Calculated properties

bare C54-TiSi2(001) versus amorphous SiO2 with 4.1 OH per nm², initial uptake of MoCl5 after the inhibitor butanal (100 Pa; a full layer wherever it stays), precursor at 10 Pa
functional: transition-state theory on optB88-vdW//r2SCAN+rVV10 (no better than guessing on published processes)
remark: r2SCAN+rVV10 missed its lab check on sticking probabilities; first steps on ideal surfaces, not a film's selectivity; one patch of a glass that a learned potential made; the slab has a lower form; this approach missed its lab check on selectivity
lg of the uptake rate on TiSi₂(001) relative to that on SiO₂, at 250 °C: 0.0